First-principles data

Compound  Functional  Dopant segregation energy referenced to the bulk [eV]  ΔSBH for electrons [eV]
P_Si defect at film site 13 of Si/a-Ti0.50Si0.50 interface sample 8 (coordination environment: 6 Ti, 1 Si)  r2SCAN (unrelaxed, k points: 4)  -1.25  -0.01
Si/amorphous Ti0.50Si0.50 interface (sample 15) with Sb in place of Si at site 4 of layer 2 (neighboring atoms: 1 Ti and 4 Si)  HSE06+SOC  -0.7  -0.290
Si/amorphous Ti0.50Si0.50 interface (sample 5) with B in place of Si at site 1 of layer 2 (neighboring atoms: 1 Ti and 4 Si)  HSE06+SOC  -1.05  0.199
arsenic dopant replacing germanium at site 6 of atomic plane 4 (coordinated by 2 Ge and 2 Si) at the interface between Si0.5Ge0.5 and amorphous Ti0.50(Si,Ge)0.50, wide sample 6  HSE06 (unrelaxed)  -0.73  -0.534